Simulation summary

crystal & space group & case & functional & remark & result \\
\hline
GaAlSb2 & P-4m2 & Ni on Ga's site, an ordered alloy & DFT-HSE06 & spin-orbit coupling matters here, and is left out; may be too deep; less sure for a partly filled d or f shell; a charge may not be stable; this method missed its lab check & trap level E_t − E_v (-/2-) 0.89 eV; trap depth E_c − E_t (-/2-) 0.20 eV \\
wurtzite gallium(III) nitride & - & Ge substitutional on Ga complexed with a Mn substitutional on Ga, charge 0, spin 5/2, about C1 symmetry, nucleus: N with 1 Ge at 1.83 Å, 2 Ga at 1.94 to 1.95 Å and 1 Mn at 2.11 Å, 2.11 Å from the atom with the most spin & DFT-HSE06 & - & ¹⁴N isotropic hyperfine coupling constant 1.40 MHz; dipolar hyperfine coupling T of ¹⁴N (A∥ = A_iso + 2T) 0.36 MHz; ¹⁴N quadrupole coupling constant e²qQ/h -1.95 MHz; quadrupolar asymmetry parameter η_Q 0.80; spin density integrated over the atom's Voronoi cell 0.058 electrons; spin-up minus spin-down s occupation in the atom's PAW sphere 0.002 electrons \\
monoclinic hafnia & P21/c & Sr substitutional on Hf complexed with a Zr substitutional on Hf, charge -1, spin 1/2, about C1 symmetry, nucleus: Zr with 7 O at 1.94 to 2.29 Å, part of the defect, 3.84 Å from the atom with the most spin & DFT-HSE06 & the isotropic part lacks core polarization & Zr-91 spin-dipolar hyperfine constant A_dip (A∥ = A_iso + 2A_dip) -0.09 MHz \\
clean Si0.5Ge0.5(001)-(2×1) surface, pseudomorphically strained to Si (−2.0% strain) & - & reaction PH3(g) → PH2* + H* (dissociative adsorption; PH2 goes to the Si atom and H to the Ge atom) at the two atoms of one dimer (bare Si and bare Ge), periodic surface cell, 2.36 nm² & r²SCAN+rVV10 & one random arrangement of the alloy & R(P-Si) in the transition-state geometry, new bond 2.27 Å; R(H-Ge) in the transition-state geometry, new bond 1.95 Å; TS bond length of the P–H bond that is cleaved 1.64 Å; ν_i(TS), lower bound 894 1/cm \\
diffusion of subsurface F toward the Si/Ti-terminated Ti5Si3(0001) surface & - & 10.4 F/nm² adlayer (5/cell), weakest-bound atom, 2.15–4.3 Å deep → subsurface ≤ 2.15 Å deep, most stable site of each range, rest on the surface & RPBE on rescaled rev-vdW-DF2 geometries & not checked against measurements & E_a (overall, without ZPE) 0.88 eV \\
cyclo[C(CH(CH3)2)CHCHC(CH3)(O)CHCH]* + O* → cyclo[C(C(CH3)2)CHCHC(CH3)(O)CHCH]* + OH* on Ru(10-11) & - & - & rev-vdW-DF2 & this method missed its lab check; a lower path, on which other bonds change too, may exist; only an estimate, as no saddle converged & activation energy relative to the separately adsorbed reactants 1.50 eV \\
Ir & Fm-3m & solute Mn on the (111) surface, unreconstructed, with the B step (close-packed, with a triangular microfacet), on the vicinal (332) surface with terraces 12.5 Å wide, one Mn per 8.1 Å of step, with Mn as an adatom on the terrace, in an fcc hollow & DFT-PBEsol & - & magnetic moment on the Mn atom 3.8 μ_B \\
clean AlN(10-10) surface & - & etch step (*F)(*NH)AlF2 → the surface without it + AlF3(g) (AlF3 leaving; once the site has reacted with 3 HF), supercell cross-section 0.93 nm² & rev-vdW-DF2//r²SCAN+rVV10 & not checked against measurements; it's only for a move to another site; the initial surface has a lower form & energy of reaction to the adsorbed products, before desorption -1.16 eV \\
Si at the Σ19 (331)[1-10] symmetric tilt grain boundary in fcc Cu & - & substituting for Cu, 3.59 solute atoms per nm² & DFT-r2SCAN & - & shortest Si–Cu interatomic distance 2.38 Å; min. Si-Si interatomic distance, d_min 2.53 Å; q_Bader(Si solute) 0.13 e; increase in normal expansion over the pure, solute-free grain boundary 0.02 Å \\
reaction Cr(CO)5(NH3)(g) + e⁻ → Cr(CO)5(g) + NH3⁺(g) + 2e⁻ & - & - & PBE0-D3(BJ)//ωB97X-D3(BJ) & not checked against measurements & minimum energy thermochemically required for the reaction at 0 K 11.25 eV \\
α-cristobalite SiO2(101) surface with 4.9 single silanol groups per nm² & - & band of the O-H stretch of hydrogen-bonded OH bonded to Hf and Si (one mode per cell) at the reacting site before the step O-HfCl3* + iPrOH → O-HfCl2(OiPr)* + HCl (earlier: HfCl4 binds at O-H and loses Cl as HCl), supercell cross-section 1.6 nm² & DFT-PBEsol & such values missed their lab check in r2SCAN+rVV10 & harmonic frequency 3267 1/cm \\
amorphous In-Ga oxide (In:Ga = 2:1) & - & hydroxyl's O at interstitial H (charge -1; with two electrons trapped on metals) & HSE06 ΔSCF on r²SCAN geometries & a learned potential made the glass; without the cell's charged background, about 0.2 eV higher per unit of positive charge; most sites may ionize in a larger cell; some sites aren't minima in HSE06; some sites include a lasting rearrangement of the glass; most sites are probably less stable than at charge +1 & average O 1s binding energy shift of 33 sites with respect to the O average in the defect-free film 1.09 eV; shift in O 1s core-electron binding energy (ΔCEBE) from the O average of the film without defects, minimum of 33 sites 0.15 eV; XPS binding-energy shift of O 1s from the oxygen average in the defect-free film (highest value among 33 sites) 2.10 eV; avg. ΔBE(O 1s) (5 sites bonded to 2 In, vs. mean O BE of the defect-free film) 0.76 eV; mean O 1s binding-energy shift of the 10 sites coordinated by 2 In and 1 Ga, referenced to the mean for O in the defect-free film 1.35 eV; avg. ΔBE(O 1s) (14 sites bonded to 3 In, vs. mean O BE of the defect-free film) 0.96 eV \\
glassy ZnSnO3 & - & reaction Sn-O + NH3 → Sn-NH2 + H-O of one molecule with one Sn-O bond, at one typical 2.06 Å bond of the attacked SnO6 unit, leaving-group O attached to 2 Zn and 2 Sn, its other bonds at 91°, 98° and 104° to this one & rev-vdW-DF2 on r²SCAN+rVV10 geometries & barely checked against measurements; a learned potential made the glass; other bonds change too; probably about 0.2 eV too low, to judge by coupled cluster on molecules; the search is unsure in glasses with a metal; the attacked bond doesn't fully break; includes a lasting rearrangement of the glass & TS energy (relative to the isolated molecule and bare glass) 2.38 eV \\
amorphous In-Zn oxide (In:Zn = 1:1) & - & In atom (with a share of the trapped electrons; neighbours O at 2.13, 2.15, 2.23 and 2.28 Å; nearest metal Zn at 2.61 Å; 4.44 Å from the defect) at interstitial H (charge -1; as a hydroxyl; nearest metals Zn at 2.3 Å, In at 2.5 Å, Zn at 2.5 Å, Zn at 2.7 Å and In at 3.0 Å) & DFT-r2SCAN & a learned potential made the glass; it may ionize in a larger cell; metals trap two of the electrons, and in HSE06 such forms are almost never as stable as charge +1; includes a lasting rearrangement of the glass & additional s electron count in the atom's sphere compared with its defect-free value 0.12 \\
amorphous indium gallium oxide with an atomic In:Ga ratio of 1:5 & - & O atom (bonded to 1 In and 2 Ga at 1.88 to 2.08 Å), pristine, quenched model 4 & DFT-r2SCAN & such values missed their lab check; a learned potential made the glass & ¹⁷O quadrupolar coupling constant C_Q 4.05 MHz; η_Q 0.03 \\
a-InGaZnO4 (6.9 OH/nm²) & - & N atom (in C8H19N2OW; bonded to C and W, and to Ga of the surface) of the adsorbed product of the step O-W(NtBu)2(NMe2)* + H2O → O-W(NtBu)2(OH)* + HNMe2 (earlier: W(NtBu)2(NMe2)2 binds at O-H and loses NMe2 as HNMe2), adsorption density 0.86 nm⁻² & HSE06 ΔSCF on r²SCAN+rVV10 geometries & not checked against measurements; one small patch, and a learned potential made the glass; the surface is metastable, as it has a lower form; the product may have lower forms & core-level N 1s binding-energy shift (relative to N bonded to C and W in gaseous W(NtBu)2(NMe2)2) 0.11 eV \\
wurtzite zinc(II) oxide & - & Ag substitutional on Zn complexed with a Zn-site vacancy, most stable geometry for each charge state & DD-r²SCAN & not checked against measurements & ΔV_rel (q = -1, E_F = E_V) 1.2 Å^3; relaxation volume for q = -1, E_F at the CBM -1.3 Å^3; formation energy shift per percent of tensile biaxial (001) strain, q = -1, at E_F = E_V -19 meV/%; minimum ∂E_form/∂ε over orientations, uniaxial tension along [100] with lateral relaxation, charge state -1, Fermi level at E_v -34 meV/%; maximum strain derivative of the defect formation energy over orientations, uniaxial tension along [100], charge state -1, Fermi level at the VBM 9 meV/% \\
8-formula-unit SrZrO3 perovskite supercell with 1 Nb substituted for Zr and 1 N for O & - & energetically preferred among sampled configurations, mechanically free, P1 structure & r²SCAN+rVV10 & not checked against measurements & maximum O displacement from the ideal position 0.49 Å; maximum N displacement from the ideal position 0.35 Å \\
hydroxylated monoclinic ZrO2(001), with 7.5 bridging OH per nm² & - & surface Zr atom (bonded to 6 O, and to O of the adsorbate; 1.1 Å below the adsorbate-free surface's top heavy atom) beside the adsorbed product of the step O-Hf(NEtMe)3* + H2O → O-Hf(NEtMe)2(OH)* + HNEtMe (earlier: Hf(NEtMe)4 binds at O-H and loses NEtMe as HNEtMe), coverage 0.93 per nm² & PBEsol ΔSCF on r²SCAN+rVV10 geometries & its lab check passed, but had no case like this; its calibration, in a metal, may not carry over; the product may have lower forms; less sure for a transition metal in a compound & Zr 3d5/2 binding energy (referenced to the vacuum level of the adsorbate-free surface, calibrated to one measured line) 186.16 eV \\
cod* + O* → cyclo[CH2CH2CHCHCH2CHCHCH]* + OH* step on a Pt(111) slab & - & cod: 1,5-cyclooctadiene & harmonic transition-state theory on rev-vdW-DF2 & this method missed its lab check on barriers & log10 of the forward rate coefficient in s⁻¹ per surface site at 200 °C, for unit coverages of the reactants 3.7; log10 of the forward rate coefficient in s⁻¹ per surface site at 300 °C, for unit coverages of the reactants 5.3; log10 of the forward rate coefficient in s⁻¹ per surface site at 400 °C, for unit coverages of the reactants 6.5; 300 °C reverse rate constant per site at unit coverages, log10(k/s⁻¹) 2.4 \\
molybdenum phosphide & P-6m2 & vacancy-assisted W migration, Mo-site substitutional–vacancy pair, vacancy also on the Mo site & DFT-r2SCAN & a structure wasn't relaxed in its final electronic state & tungsten Bader net charge in the minimum-energy state 0.95 e; W magnetic moment in the lowest-energy configuration 0 μ_B; relaxation volume in the lowest-energy state -2.7 Å^3; shortest W-P distance in the lowest-energy state 2.40 Å \\
an S vacancy with added O near the interface of amorphous HfO2 on monolayer WS2 & - & 1.5 Å into the monolayer WS2 from interface 1 & HSE06+D3(BJ) & one site in one model & net spin moment, q = 0 0.00 μ_B; O–W bond length, the shortest bond of the O atom, in charge state 0 2.057 Å; Q(O) from IAO analysis, charge state 0 -0.68 e \\
gas-phase ligand exchange Ru(CH3)Cp(CO)2 + Al(CH3)3 → Ru(CH3)2(CO)2 + Al(CH3)2Cp & - & - & r²SCAN-D4//ωB97X-D3(BJ) & not checked against measurements & relative enthalpy ΔH of the singlet TS in step 1 of 2 at 298 K (separated reactants as zero) 91.4 kJ/mol \\
amorphous In-Ga-Zn oxide (In:Ga:Zn = 3:2:1) & - & Ga atom (bonded to 4 O; to 5 O without the defect; 2.32 Å from the defect) at an O vacancy (charge +2; the missing O was bonded to 2 In, 1 Ga and 1 Zn; nearest metals In at 2.3 Å, In at 2.3 Å, Ga at 2.3 Å, Zn at 2.4 Å and Ga at 3.6 Å) & HSE06 on r²SCAN geometries & such values missed their lab check; a learned potential made the glass; includes a lasting rearrangement of the glass & nuclear quadrupole coupling constant C_Q of ⁷¹Ga -14.9 MHz \\
saddle point for the gas-phase Si(OCH3)4 + HI → SiI(OCH3)3 + CH3OH protonolysis reaction & - & along the singlet reaction coordinate & ωB97X-D3(BJ) & - & imaginary frequency ν‡ (absolute value) 71 1/cm; Σq_Hirshfeld (atoms of reactant 1) 0.12 e \\
magnesia & Fm-3m & Ga substitutional on Mg complexed with a Sc substitutional on Mg, defect charge -1, electron spin 1/2, point symmetry close to C_2v & DD-PBE0 on HSE06 geometries & - & total spin population on the Ga atoms 0.03 electrons; total spin population on the Mg atoms 0.10 electrons; total spin population on the O atoms 0.18 electrons; total spin population on the Sc atoms 0.69 electrons \\
vapor-phase ligand metathesis of WH2F4 with AlH3 giving WH3F3 and AlH2F & - & - & transition-state theory with Eckart tunneling on PW6B95-D3(BJ)//ωB97X-D3(BJ) & not checked against measurements; in ωB97M-V at 300 °C it's limited by collisions, so only an upper bound; part of the path wasn't followed, so the barrier may be higher; overstated, as the saddle lies below the reactants; the pair may be trapped as a complex & base-10 logarithm of the limiting high-pressure rate constant k_∞ in cm³ molecule⁻¹ s⁻¹ at 100 °C -9.4; base-10 logarithm of the limiting high-pressure rate constant k_∞ in cm³ molecule⁻¹ s⁻¹ at 200 °C -9.3; base-10 logarithm of the limiting high-pressure rate constant k_∞ in cm³ molecule⁻¹ s⁻¹ at 300 °C -9.3; base-10 logarithm of the limiting high-pressure rate constant k_∞ in cm³ molecule⁻¹ s⁻¹ at 400 °C -9.4 \\
gas-phase dissociative ionization e⁻ + Sc(NH2)(OEt)2 → Sc(NH2)(OEt)⁺ + OEt + 2 e⁻ & - & - & CCSD(T)//ωB97X-D3(BJ) & not checked against measurements; a structure keeps a stray imaginary mode & minimum energy thermochemically required for the reaction at 0 K 10.90 eV \\
amorphous gallium zinc oxide with an atomic Ga:Zn ratio of 5:1 & - & Ga atom (bonded to 5 O at 1.87 to 1.97 Å), pristine, quenched model 6 & DFT-r2SCAN & such values missed their lab check; a learned potential made the glass & nuclear quadrupole coupling constant C_Q of ⁷¹Ga 12.2 MHz; η_Q 0.51 \\
amorphous indium tungsten zinc oxide (In:W:Zn = 3:1:2 in atomic ratio) with interstitial hydrogen & - & q = +1, O–H group with O–Zn = 2.15 Å, O–In = 2.19, 2.19 Å, H···O = 1.64 Å to the next O & DFT-r2SCAN & a learned potential made the glass; this method's wavenumbers just missed their lab check & O-H stretching frequency in the harmonic approximation 2978 1/cm; d_O-H 1.002 Å; Bader charge of H 0.60 e \\
Cl/Ge(001)-(2×1) & - & reaction SiH2Cl2(g) + Cl* → H* + SiHCl3(g) (exchange with a surface group; the two bonds swap partners) at a surface Ge atom, periodic surface cell, 2.56 nm² & transition-state theory on RPBE//r²SCAN+rVV10 & not checked against measurements & lg(r/s⁻¹) per free surface site, gas → TS, 1 Torr, 300 °C -17.9; lg(r/s⁻¹) per free surface site, gas → TS, 1 Torr, 400 °C -15.0; lg(r/s⁻¹) per free surface site, gas → TS, 1 Torr, 500 °C -12.9 \\
aqueous [Fe(C2HO4)(H2O)4]⁺ & - & octahedral, quintet, ligand bound by 2 carboxyl O, protonated at carboxyl O; ligand, in any protonation state: oxalate & ωB97M-V/SMD//B3LYP-D4 with no outer waters & - & smallest Wiberg index between iron and a coordinated carboxyl oxygen 0.12; largest Wiberg bond index between Fe and a carboxyl O of the ligand 0.20; lowest Fe–OH2 Wiberg bond index 0.15; maximum Fe–OH₂ Wiberg bond index 0.17 \\